Computed values

Calculations on Ba<sub>2</sub>SrCaO<sub>4</sub> (P4/mmm, #123) with SevenNet-0 (machine-learned potential) (remark: doubtful: the cell and its end members may not have kept one structure) yield an excess enthalpy over a mechanical mixture of Pm-3m Sr<sub>3</sub>CaO<sub>4</sub> and Pm-3m Ba<sub>3</sub>CaO<sub>4</sub> of 35.87 meV atom⁻¹.